| formula | case | method | remark | drop in κ_lat at T = 300 K [%] | defect-induced thermal resistivity at 300 K [m K/kW] |
|---|---|---|---|---|---|
| zinc-blende AlP | Al vacancy, charge -3, no free-carrier scattering, 1e20 defects/cm³ | PBEsol (partly with r²SCAN force constants) + T-matrix and Boltzmann transport | the same calculation in r2SCAN missed its lab check on dopants that give free carriers; the defect's scattering is probably a little low; the change in the bonds probably reaches beyond the atoms calculated; a lower structure may have been missed; this charge state may not be the stable one | 57 | 16 |
| diamond cubic Si | substitutional As, charge +1, no free-carrier scattering, 1e20 defects/cm³ | HSE06 (partly with r²SCAN force constants) + T-matrix and Boltzmann transport | the same calculation in r2SCAN missed its lab check on dopants that give free carriers | 39 | 3.6 |